[r²SCAN] RbS2IO8 (space group C2/m): mean atomic volume = 18.0 Å^3/atom
[r2SCAN+rVV10] InY2RbS4 (space group P-6m2): mean atomic volume = 26.1 Å^3/atom
[r²SCAN] AgCoHf4 (space group P4/mmm): mean atomic volume = 19.1 Å^3/atom
[r²SCAN] Rh2PuSi2 (space group I4/mmm): mean atomic volume = 16.6 Å^3/atom